Calculated properties

HSE predicts that tetragonal MgNiRuP2 [I-4m2, #119] has a maximum magnitude of the atomic-sphere moment μ(Ni) of 0.53 μB and a maximum magnitude of the atomic-sphere moment μ(Ru) of 0.23 μB.
r²SCAN gives monoclinic Mg2Au2Al3 [C2/m, #12] a number of electrons in occupied 5d states per Au atom of 9.6, an occupied Au 5d band center relative to the Fermi level of -6.18 eV, a number of electrons in occupied 3p states per Al atom of 2.7 and an occupied Al 3p band center relative to the Fermi level of -3.88 eV.
r²SCAN predicts that tetragonal Mn2PtGa [P4/mmm, #123] has an absolute local spin moment on Mn including SOC of 3.83 μB.
r2SCAN+U predicts that monoclinic NaLa2NpO6 [P2_1/c, #14] has a J_s of 0.15 T.
r²SCAN predicts that rhombohedral Ba3Ni7B2 [R-3m, #166] has a partial DOS of Ba 5d states at E_F per eV and Ba atom of 0.26, a partial DOS of Ni 3d states at E_F per eV and Ni atom of 0.37 and a partial DOS of B 2p states at E_F per eV and B atom of 0.31.
r²SCAN predicts that CaRhZn4 [Pmma] has a number of electrons in occupied 4d states per Rh atom of 9.0, an occupied Rh 4d band center relative to the Fermi level of -2.48 eV, a number of electrons in occupied 3d states per Zn atom of 10 and an occupied Zn 3d band center relative to the Fermi level of -7.31 eV.
r²SCAN gives rhombohedral Y2AgZn16 [R3m, #160] a formation enthalpy of -0.28 eV per atom.
r2SCAN+rVV10 gives tetragonal LaSnTe [I4/mmm, #139] a main component V_zz of the EFG tensor at La of 3.96 ×10²¹ V/m², a (V_xx − V_yy)/V_zz at the La site of 0.00, a La NQCC (absolute value) of 19.7 MHz, a maximum lanthanum nuclear quadrupole resonance (NQR) frequency of 4.23 MHz, a main component V_zz of the EFG tensor at Sn of -23.2 ×10²¹ V/m² and a (V_xx − V_yy)/V_zz at the Sn site of 0.49.
r²SCAN predicts that orthorhombic V2Mo2Cr [Cmcm, #63] has a shear modulus μ of 91.7 GPa, an elastic modulus of 236 GPa, a Poisson's ratio ν of 0.29, a crystal density of 8.22 g/cc, a bulk modulus of elasticity of 186 GPa and a universal anisotropy factor A_U of 0.58.
r²SCAN gives CaPtF6 [P-31c] a CBM effective mass of 6.20 m₀.
r²SCAN predicts that tetragonal Ti4InGe7 [I-4m2, #119] has a Ge–Ge nearest-neighbor distance of 2.58 Å, a shortest In–Ge distance of 2.63 Å and a shortest Ti–Ge distance of 2.67 Å.
r²SCAN gives the Mössbauer hyperfine parameters of 193Ir in tetragonal SmIr4B4 [P4_2/n, #86] a δ_IS (Ir, rel. to Ir metal) of 0.10 mm/s.